Computed values

Formula; Space group; System; Functional; Remark; Result
(11-20)-oriented 4H-ZnS surface; -; slab thickness = 3.8 Å; SevenNet-l3i5 (machine-learned potential); -; surface energy 0.3 J/m²
ordered InTe0.5Se0.5; -; 2D sheet; r2SCAN; doubtful; electron affinity 4.2 eV
ordered AlP0.75As0.25; Cm, monoclinic; neutral Al vacancy (V_{Al}) (site 2 of 4), supercell size: 32 atoms; PBEsol; -; "mean outward shift of the defect site's first shell of neighbours -0.113 Å; largest shift of a host atom 0.152 Å"
ordered Na0.5Li0.5NbO3; R3, rhombohedral; neutral Li-on-Nb antisite defect (Li_{Nb}) (site 1 of 2), supercell size: 40 atoms; LDA; -; "computed widest gap near the Fermi level 3.025 eV; computed gap between filled and empty levels 0.000 eV"
(11-20)-oriented HfZr2S6 surface; P-3m1, trigonal; slab thickness = 4.7 Å; LDA; -; ionization potential 5.3 eV
HfTiNbN3; I4mm, tetragonal; neutral Nb-on-Ti antisite defect (Nb_{Ti}), supercell size: 30 atoms; r2SCAN+rVV10; -; density of states within about 0.4 eV of the Fermi level 0.329 states/eV per atom
InP3O9; Cc; -; r2SCAN+D3(BJ); doubtful: it includes the strain energy of another functional's geometry; energy of formation -2.2 eV per atom
Ti2NbCN2; Imm2, orthorhombic; -; r2SCAN; -; energy of formation -1.5 eV per atom
ordered Zr0.5Ti0.5VSi4; C222, orthorhombic; -; r2SCAN; -; energy of formation -0.4 eV per atom
2H-WTe2; P63/mmc; Br substituting for Te, 1 in 16; rev-vdW-DF2; -; "lattice constant a 3.512 Å; lattice constant c 14.21 Å; mean distance from the doped site to its 3 nearest neighbours 2.637 Å; change in volume per atom -0.720 %"
Cd6SSe5; R3, rhombohedral; Sb incorporated on the Cd sublattice (Sb_{Cd}) (site 3 of 4), substitution level 1/12; SevenNet-0 (machine-learned potential); -; substitution energy 1.3 eV
(110)-oriented HfSiO4 surface; F-43m, cubic; slab thickness = 5.8 Å; HSE06@PBE; -; ionization potential 9.0 eV
FeNiB2; Pmn2_1, orthorhombic; -; WC; doubtful; density of states within about 0.2 eV of the Fermi level 0.276 states/eV per atom
PbSi3GeC5; R3m, rhombohedral; -; PET-OMat-S (machine-learned potential); -; bulk modulus 163 GPa
CrSiTe3; -; neutral Si-on-Cr antisite defect (Si_{Cr}) in a sheet, 30-atom supercell, elemental reference states; PET-OMat-S+D3(BJ) (machine-learned potential); -; defect formation energy 0.9 eV
Cd3Zn3S5Se; P3m1, trigonal; neutral S vacancy (V_{S}) (site 3 of 5), 36-atom supercell, elemental reference states; LDA; doubtful: it includes the strain energy of another functional's geometry; defect formation energy 4.3 eV